Calculated properties

Calculations on a neutral Sr vacancy (9-fold site) in orthorhombic Sr5Au2Ga (space group Fmmm) (32 atoms per supercell) with DFT (PBEsol) (remark: doubtful: it relaxed to a cell whose proportions differ from the given one's by over 8%) yield a DOS within ~0.4 eV of EF of 0.741 states/eV per atom.
With hybrid DFT (HSE06), we obtain for a monoclinic Ti4Nb2CN5(100) slab (space group C2/m) (film 4.5 angstroms in thickness) (remark: doubtful) a DOS within ~0.2 eV of EF of 0.320 states/eV per atom.
Calculations on the (11-20) surface of CsLiTlBi (space group R3m) (9.8 Å film) with optB88-vdW yield an ionization potential (IP) of 3.24 eV.
With HISS, we obtain for a tetragonal Na2MgSnSe4(100) slab (space group I-4) (film 10.3 angstroms in thickness) an EA of 3.80 eV.
Calculations on a neutral Co antisite on the Ni site in monoclinic TiCo2NiSi2 (space group P21/m) (24-atom cell, chemical potentials of the pure elements) with DFT (r2SCAN) yield a defect formation energy of 0.27 eV.
With hybrid DFT (HSE06), we obtain for cubic titanium orthosilicate (TiSiO4) (space group F-43m) a calculated width of the largest electronic gap close to EF of 5.825 eV and a calculated electronic gap between occupied and empty levels of 5.825 eV.
Calculations on monoclinic YAlI (space group C2/m) with HSE06+D3(BJ) yield a calculated bandgap of 0.00 eV.
With HSE06+D3, we obtain for rhombohedral hafnium disulfide (HfS2) (space group R-3m) a calculated bandgap of 1.85 eV. In experiments on HfS2 (P-3m1), the band gap is 1.9 eV.